Calculated properties

PBE+D2 predicts that ordered MnS0.5Te0.5 in No. 187 ([11-20], [0001] shear strain component = +3.6%) (remark: doubtful: differences from other cells or methods may come from unequal k-meshes, smearings or other settings) has a largest local spin magnetic moment μ_spin of 3.853 μ_B.

DFT-LDA predicts that spinel ZnCr2S4 has a largest local spin magnetic moment μ_spin of 2.640 μ_B.

PBEsol+U predicts that Ca2LaFeO6 in R-3 (on the lattice of Sr2LaFeO6) has a largest local spin magnetic moment μ_spin of 2.941 μ_B.

PBE+U predicts that Mn4InGaO7 in No. 194 has a largest local spin magnetic moment μ_spin of 4.570 μ_B.